Simulation summary

At the PBEsol level, Ta1 Zn2 (Fd-3m) shows a volume of 14.4 Å³/atom.

At the PBEsol level, Ge2 Si1 Ta1 (P-4m2) shows a volume of 23.0 Å³/atom.

According to CHGNet 0.3.0 (machine-learned potential), Ag6InSn (Pmm2) has a volume of 20.2 Å³/atom.

At the MACE-MPA-0 (machine-learned potential) level, Mo1 Re3 (Pmm2) shows a shear modulus (Hill average) of 45.33 GPa, a Young's modulus (Hill average) of 129.0 GPa, a Poisson's ratio (Hill average) of 0.423, a longitudinal speed of sound in a polycrystal of 4.378 km/s, a transverse speed of sound in a polycrystal of 1.601 km/s and an elastic Debye temperature of 217.7 K.